Calculated properties

PBEsol run on Bi4 Sc5 Te1 [#87] finished: density of states N(E) averaged over approximately E_F ± 0.4 eV = 0.361 states/eV per atom
HISS run on B2 Gd1 Ru3 [#191], N_B, site fraction 1/12 finished: density of states N(E) averaged over approximately E_F ± 0.4 eV = 0.285 states/eV per atom, near-E_F spin polarization = 22.18 %, net spin magnetisation per cell = 37.39 Bohr magnetons, largest local spin magnetic moment μ_spin = 7.263 Bohr magnetons
HSE06+D3(BJ) run on Mo1 Nb2 S8 Ta1 [#25], Nbᵢ (q = 0), 24 atoms per supercell finished: density of states N(E) averaged over approximately E_F ± 0.4 eV = 0.163 states/eV per atom
PBEsol run on Co2 Cs1 Se2 [#139], Te_Se, site fraction 1/10 finished: density of states N(E) averaged over approximately E_F ± 0.4 eV = 0.855 states/eV per atom, near-E_F spin polarization = 22.36 %, net spin magnetisation per cell = 8.665 Bohr magnetons, largest local spin magnetic moment μ_spin = 0.793 Bohr magnetons
r²SCAN run on anti-CdI2-type Ti₂O [#164], N_O, with 11.1% nitrogen (remark: doubtful: the average over energy may be far from the value at the Fermi level itself, and can even change the other way) finished: density of states N(E) averaged over approximately E_F ± 0.4 eV = 0.362 states/eV per atom
HSE06 run on Co6 Hf2 Si6 Zr1 [#12], Pt_Co (site 2 of 2), site fraction 1/12 finished: density of states N(E) averaged over approximately E_F ± 0.4 eV = 0.297 states/eV per atom
r2SCAN+D3(BJ)-ATM run on Ca2 Ir2 O7 [#141], S_O (next to 2 Ir), site fraction 1/28 finished: density of states N(E) averaged over approximately E_F ± 0.4 eV = 0.643 states/eV per atom
HSEsol run on La1 Mg9 Y2 [#12], V_Mg (q = 0) (site 1 of 3), 36 atoms per supercell finished: density of states N(E) averaged over approximately E_F ± 0.4 eV = 0.735 states/eV per atom